{"compound": "the reaction SiCH3* + H* → CH4* + Si* on Mo/Si-terminated tetragonal MoSi2(110)", "method": "r2SCAN+rVV10//rev-vdW-DF2", "remark": "the same calculation in rev-vdW-DF2 missed its lab check", "activation barrier with respect to the separately adsorbed reactants [eV]": 2.49}